| Formula | Symmetry | Case | Theory | Result |
|---|---|---|---|---|
| LaFeNiSi2 | I-4m2 | - | DFT (r2SCAN) | highest spin moment in any atom-centred sphere 2.25 Bohr magnetons |
| NiRu3As6P2 | P2/m | Ru-99 Mossbauer data | DFT (r2SCAN) | mean IS (vs. metallic Ru) -0.37 mm/s |
| Sc4TiSb5 | I4/mmm | - | DFT (r2SCAN) | Vzz at the Ti nucleus -1.52 ×10²¹ V/m²; electric field gradient asymmetry η at the titanium nucleus 0.72; size of the Ti NMR quadrupolar coupling CQ 9.07 MHz; highest ν_NQR(Ti) 1.84 MHz |
| ZrTaRu2 | P4/mmm | Ru-99 Mossbauer data | DFT (r2SCAN) | Ru Mössbauer isomer shift with respect to ruthenium metal -0.04 mm/s; quadrupolar coupling constant at the Ru nucleus 0.24 mm/s; Vzz at the Ru nucleus 3.08 ×10²¹ V/m²; electric field gradient asymmetry η at the ruthenium nucleus 0.40 |
| LiInF4 | Pbcn | - | r2SCAN shifted to the HSE06 gap | refractive index for 589 nm light polarised parallel to the a-axis 1.49; real part of the refractive index for E ∥ b at 589 nm 1.50; c-axis refractive index at 589 nm 1.49 |
| ordered InSb0.5As0.5 | I-42d | - | r2SCAN+rVV10 | bulk modulus B0 52 GPa |
| nalipoite (NaLi2PO4) | - | - | DFT (r2SCAN) | average Bader volume of Na 8.3 Å³; average Bader volume of Li 3.0 Å³; average Bader volume of P 2.8 Å³; average Bader volume of O 16.6 Å³ |
| Na3LaS3 | R-3 | - | hybrid DFT (HSE06) | computed Eg (direct) 4.12 eV; computed fundamental gap including spin–orbit effects 4.11 eV |